* AuPt₂Hf, slab model of the (110) surface, ~12 Å thick, outermost Au replaced by Ag: r²SCAN computed band-gap energy 0.00 eV
* trigonal HfCu₂As₂ (No. 164), neutral point defect Heᵢ, 30-atom supercell, referenced to the pure elements: GGA-PBEsol E_f 1.11 eV
* Hf2Ni2Zn3 (C2/m), (100) surface, 12.3 Å film: DFT-LDA work function 3.72 eV
* rhombohedral WNb₂TaC₃ (No. 160), neutral point defect V_{Ta}, 28-site supercell: r²SCAN mean radial displacement of the defect's first coordination shell (positive outward) 0.021 Å, largest host-atom relaxation distance 0.183 Å
* orthorhombic BiCu₆SbTe₈ (No. 38): SCAN+rVV10 (remark: doubtful: it includes the strain energy of another functional's geometry) ΔH_mix relative to Cu₃BiTe₄ (I4̄2m) and Cu₃SbTe₄ (I4̄2m) 0.237 meV per atom
* orthorhombic InAuPd₃ (No. 63): PET-OMat-S (machine-learned potential) VRH shear modulus G 30.66 GPa, isotropic Young's modulus in the Voigt–Reuss–Hill (VRH) scheme 85.14 GPa, Poisson's ratio νH in the Hill approximation 0.388, polycrystalline longitudinal sound velocity 3.719 km s⁻¹, transverse elastic wave velocity in the polycrystal 1.589 km s⁻¹, elastic Debye temperature θD 206.9 K
* monoclinic GaZn₄ (No. 12): PET-OMAD-S (machine-learned potential) bulk modulus K 76 GPa
* (110) cubic GaAgPtMg surface (No. 216), 6.7 Å thick layer: MS-PBEl work function 4.25 eV